Q: What does transition-state theory on optB88-vdW//r2SCAN+rVV10 (no better than guessing on published processes) give for the initial uptake of (cyclopentadienyl)tris(dimethylamido)hafnium after the inhibitor 1,3-dimethylimidazol-2-ylidene (100 Pa; a full layer wherever it stays) on bare Ru(0001) as against amorphous HfO2 with 6.7 × 10¹⁴ OH/cm² (under 10 Pa of precursor) (remark: r2SCAN+rVV10 missed its lab check on sticking probabilities; first steps on ideal surfaces, not a film's selectivity; one patch of a glass that a learned potential made; this approach missed its lab check on selectivity; uptake on Ru(0001) may be too low)?
A: The log10(R_Ru(0001)/R_HfO2) for uptake at 150 °C is -47.5 and the log10(R_Ru(0001)/R_HfO2) for uptake at 350 °C is -35.8.